DFT results

NaAgCl2 (P3m1), Mn_Ag (site 2 of 3), 1 in 9 by GGA-PBEsol -> unit-cell parameter a 3.973 Å, c lattice constant 19.11 Å, mean distance between the dopant and its 6 nearest neighbours 2.494 Å, relative variation of the volume per atom 3.451 %